Simulation summary

Compound; Symmetry; Case; Functional; Remark; Result; lab value
tetragonal CsKNa2Se2; P4mm, tetragonal; -; DFT-PBEsol; -; me* 0.24 m_e; -
L12 Cu3Zn (111) surface; -; 6.3 Å thin film; DFT-PBEsol; -; surface energy 1.43 J/m²; -
tetragonal CoGaGe; P4/nmm, tetragonal; -; SevenNet-0 (machine-learned potential); -; "single-crystal elastic constant C44 32.78 GPa; Poisson's ratio (Hill) 0.376; polycrystalline P-wave velocity 4.688 km s⁻¹; transverse wave speed cT in a polycrystalline solid 2.089 km s⁻¹; Debye temperature derived from elastic moduli 287.1 K"; -
hexagonal YTlSSe (11-20) surface; P63mc, hexagonal; 8.0 Å thin film; TM; -; computed VBM–CBM gap 2.09 eV; -
Ag4Zn; C2/m; (001) surface, 9.0 Å film; DFT-PBEsol; doubtful; electronic density of states near the Fermi level (within about 0.2 eV) 0.296 states/eV per atom; -
W3Mo2Ni; Amm2; (010) surface, 9.7 Å film; HISS; -; electronic density of states near the Fermi level (within about 0.2 eV) 0.533 states/eV per atom; -
trigonal ordered Ga0.25Al0.75As; P3m1, trigonal; neutral vacancy on the As sublattice (site 4 of 8), 64-atom simulation cell; DFT (LDA); -; "computed largest energy gap near the Fermi level 0.292 eV; computed energy separation between the highest filled and lowest empty states 0.000 eV"; undoped Ga0.25Al0.75As (alloy, F-43m): band gap = 2.0 eV (300 K, indirect, Schottky barrier photoresponse)
orthorhombic In4GaAs2Sb3 (100) surface; Imm2, orthorhombic; 8.9 Å thin film; DFT (LDA); -; ionization potential (IP) 4.74 eV; -